Q: What does r2SCAN+rVV10 give for In$_2$Se$_2$S (space group I4$_1$md, #109)?
A: The electron effective mass in the ab plane is 0.25 m_e and the electron mass parallel to the c-axis is 0.28 m_e.

Q: What does r2SCAN give for the potassium erbium indium oxide K$_4$Er$_3$InO$_8$ (space group R-3m, #166)?
A: The electron effective mass in the ab plane is 0.35 m_e and the electron mass parallel to the c-axis is 0.54 m_e.

Task: estimate the r2SCAN result for Na2ZrGeS5 (space group Cmc2_1, orthorhombic).
Answer: effective electron mass in the a direction 0.19 m_e, electron mass parallel to the c-axis 0.67 m_e and effective electron mass in the b direction 3.5 m_e

Q: What does r2SCAN+rVV10 give for C$_{18}$H$_{13}$ClN$_2$O (space group P-1, #2)?
A: The CB effective mass m$_e$* at 2° from the a* direction is 2.0 m_e and the electron mass parallel to the c-axis is 8.2 m_e.

Q: What does r2SCAN+rVV10 give for Yb(O$_2$)F$_2$ (space group C2/m, #12)?
A: The electron effective mass in a direction tilted 16 degrees from the perpendicular to the ab plane is 2.5 m_e and the effective electron mass in the b direction is 21 m_e.

Task: estimate the r2SCAN+rVV10 result for C$_{12}$H$_{12}$CdCl$_2$N$_2$O$_2$ (space group P-1, #2).
Answer: CB effective mass m$_e$* at 7° from the a* direction 1.4 m_e, electron mass 7° off the [011] direction 3.6 m_e and electron mass 9° off the [01−1] direction 8.6 m_e

Task: estimate the r2SCAN+rVV10 result for C$_9$H$_6$Cd$_2$Cl$_3$N$_7$ (space group P2$_1$, #4).
Answer: effective electron mass in the b direction 3.3 m_e, conduction-band effective mass along the bc-plane normal 5.0 m_e and electron mass parallel to the c-axis 12 m_e

Q: What does r2SCAN give for the gadolinium technetium oxide Gd$_5$Tc$_2$O$_{12}$ (space group C2/m, #12)?
A: The m$_e$* at 4° from a is 23 m_e and the effective electron mass in the b direction is 31 m_e.

Task: estimate the r2SCAN+U+rVV10 result for alpha-MoCl$_2$.
Answer: electron mass parallel to the c-axis 19 m_e and effective electron mass in the b direction 21 m_e

Task: estimate the r2SCAN+rVV10 result for Cs$_2$PuAs$_2$O$_6$ (space group C2/m, #12).
Answer: effective electron mass in the a direction 3.9 m_e and effective electron mass in the b direction 8.7 m_e

Q: What does r2SCAN+rVV10 give for C$_{12}$H$_{11}$BrN$_2$O (space group P-1, #2)?
A: The electron mass 2° off the [1−10] direction is 1.6 m_e, the electron effective mass along a direction 10° from [001] is 2.6 m_e and the electron mass 21° off the [111] direction is 3.9 m_e.

Task: estimate the r2SCAN result for the tantalum cobalt gallium antimonide Ta$_2$Co$_2$GaSb (space group I-42d, #122).
Answer: electron effective mass in the ab plane 1.4 m_e and electron mass parallel to the c-axis 1.4 m_e

Task: estimate the r2SCAN result for Sr$_3$IO$_6$ (space group R-3, #148).
Answer: electron effective mass in the ab plane 1.4 m_e and electron mass parallel to the c-axis 1.2 m_e

Q: What does r2SCAN give for GaAl$_2$(PO$_4$)$_3$ (space group C2, #5)?
A: The m$_e$* at 2° from a is 0.54 m_e, the effective electron mass in the b direction is 0.62 m_e and the electron effective mass in a direction tilted 2 degrees from the perpendicular to the ab plane is 0.72 m_e.

Q: What does r2SCAN+rVV10 give for the sodium silver tin chloride Na$_2$AgSnCl$_8$ (space group P-1, #2)?
A: The electron mass 20° off the [1−10] direction is 11 m_e and the electron effective mass in a direction tilted 17 degrees from the perpendicular to the ab plane is 17 m_e.

Q: What does r2SCAN+rVV10 give for Tl$_2$GeIBrCl$_2$ (space group I4mm, #107)?
A: The electron effective mass in the ab plane is 0.21 m_e and the electron mass parallel to the c-axis is 7.7 m_e.

Q: What does r2SCAN+rVV10 give for C$_6$H$_{16}$AuBF$_4$N$_4$ (space group C2/c, #15)?
A: The electron mass parallel to the c-axis is 0.26 m_e.

Q: What does r2SCAN+U give for MnTe2O5 (space group Pbcn)?
A: The electron mass parallel to the c-axis is 0.68 m_e, the effective electron mass in the b direction is 1.1 m_e and the effective electron mass in the a direction is 2.3 m_e.

Task: estimate the r2SCAN+rVV10 result for C$_{22}$H$_{16}$Cl$_4$CuS$_{18}$ (space group P-1, #2).
Answer: m$_e$* at 3° from b 4.2 m_e and electron effective mass in a direction tilted 7 degrees from the perpendicular to the ab plane 27 m_e

Task: estimate the r2SCAN+rVV10 result for Rb$_3$Cl$_2$F (space group Immm, #71).
Answer: effective electron mass in the b direction 0.44 m_e, electron mass parallel to the c-axis 0.46 m_e and effective electron mass in the a direction 0.47 m_e

Task: estimate the r2SCAN+U result for the actinium manganese indium oxide Ac$_2$MnInO$_6$ (space group C2/m, #12).
Answer: effective electron mass in the b direction 1.2 m_e, CB effective mass m$_e$* at 7° from the a* direction 1.4 m_e and electron effective mass along a direction 7° from [001] 2.8 m_e

Q: What does r2SCAN+U give for CsTlNiF6 (space group Imma)?
A: The effective electron mass in the b direction is 0.74 m_e, the effective electron mass in the a direction is 0.90 m_e and the electron mass parallel to the c-axis is 1.0 m_e.

Task: estimate the r2SCAN result for the potassium cobalt cadmium hydride KCoCdH$_6$ (space group P312, #149).
Answer: electron effective mass in the ab plane 1.5 m_e and electron mass parallel to the c-axis 1.0 m_e

Task: estimate the r2SCAN result for Ra$_2$AlCmO$_5$ (space group P2$_1$/m, #11).
Answer: electron mass 5° off the [101] direction 0.29 m_e, effective electron mass in the b direction 0.42 m_e and electron mass 4° off the [10−1] direction 0.48 m_e

Q: What does r2SCAN+rVV10 give for K$_2$TeS$_3$ (space group P2$_1$/c, #14)?
A: The effective electron mass in the a direction is 0.30 m_e, the effective electron mass along c* is 23 m_e and the effective electron mass in the b direction is 26 m_e.

Q: What does r2SCAN give for Cs2ThPu3O12 (space group C2/m)?
A: The effective electron mass in the b direction is 2.5 m_e, the electron effective mass in a direction tilted 3 degrees from the perpendicular to the ab plane is 4.6 m_e and the m$_e$* at 3° from a is 33 m_e.

Q: What does r2SCAN+U give for SrNi2F6 (space group P-31m)?
A: The electron effective mass in the ab plane is 11 m_e and the electron mass parallel to the c-axis is 8.2 m_e.

Task: estimate the r2SCAN+rVV10 result for the strontium indium iodide SrIn$_2$I$_4$ (space group C2/m, #12).
Answer: effective electron mass in the b direction 0.32 m_e, electron effective mass in a direction tilted 8 degrees from the perpendicular to the ab plane 0.51 m_e and m$_e$* at 8° from a 1.5 m_e

Q: What does r2SCAN+rVV10 give for the rubidium vanadium sulfide Rb$_4$VS$_4$ (space group P4$_2$/nmc, #137)?
A: The electron effective mass in the ab plane is 6.0 m_e.

Task: estimate the r2SCAN result for Ca$_2$CuFeO$_3$Se (space group P4/nmm, #129).
Answer: electron effective mass in the ab plane 9.1 m_e

Q: What does r2SCAN give for the potassium scandium tantalum oxide K$_3$ScTa$_2$O$_8$ (space group P-3m1, #164)?
A: The electron effective mass in the ab plane is 1.0 m_e and the electron mass parallel to the c-axis is 2.8 m_e.

Q: What does r2SCAN+rVV10 give for Cs4GeCl6 (space group R-3c)?
A: The electron effective mass in the ab plane is 1.1 m_e and the electron mass parallel to the c-axis is 1.3 m_e.